| Compound | System | Theory | Remark | Electron affinity from the bulk band edge for the surface with the higher vacuum level [eV] | EA (bulk band edge, lower-vacuum-level surface) [eV] |
|---|---|---|---|---|---|
| a free-standing (101) film of 5 cation layers cut from tetragonal (P42/nmc) Hf0.5Zr0.5O2 | indexed on a 3.6 × 3.6 × 5.2 Å cell, Hf and Zr in alternate planes, with 3 NH3 taken up on each face per 45 Å² cell | r2SCAN+rVV10 | not checked against measurements; it may have no barrier to the lower form; sensitive to the arrangement of H; only metastable; the k-mesh can miss a band edge | 0.40 | 0.32 |